Simulation summary

alpha-quartz SiO2, sulfur–arsenic complex (S(O)–As(Si)), charge +1, atom: O with 1 Si at 1.68 Å and 1 As at 1.69 Å, 1.7 Å from the defect
functional: PBEsol ΔSCF on r²SCAN geometries
remark: such values missed their lab check
ΔEB(O 1s) relative to the perfect crystal: 1.61 eV

CH3CH_ad → CH3C_ad + H_ad on δ-Ni2Si (100) (Ni-terminated, axes b < a < c)
functional: harmonic transition-state theory on rev-vdW-DF2
remark: this method missed its lab check on barriers
log10 of the rate constant of the forward reaction in s⁻¹ at 200 °C: 6.5
log10 of the rate constant of the forward reaction in s⁻¹ at 300 °C: 7.7
log10 of the rate constant of the forward reaction in s⁻¹ at 400 °C: 8.5
common logarithm of the rate constant of the back reaction in s⁻¹ per site, at 300 °C and unit coverages: 8.5